{"compound": "ZrTiTa2N4", "space_group": "Pmm2", "system": "v_N[0] center (next to 3 Ta, 1 Ti and 2 Zr), 32-atom cell", "method": "PBEsol", "density of states within about 0.4 eV of the Fermi level [states/eV per atom]": 0.370}
{"compound": "PuB2C", "space_group": "R-3m", "system": "v_Pu[0] center (15-fold site), 24-atom cell", "method": "PBEsol", "density of states within about 0.4 eV of the Fermi level [states/eV per atom]": 1.182, "spin polarisation near the Fermi level [%]": 76.87, "net spin moment of the cell [μB]": 21.81, "largest spin moment on one atom [μB]": 4.076}
{"compound": "AgBiF5", "space_group": "C2/c", "system": "Hg_Ag center, 1 in 4", "method": "WC", "density of states within about 0.4 eV of the Fermi level [states/eV per atom]": 0.209}
{"compound": "CoTe", "space_group": "P4/nmm", "system": "Cl substituting for Te, 1 in 16", "method": "r2SCAN+rVV10", "density of states within about 0.4 eV of the Fermi level [states/eV per atom]": 0.857}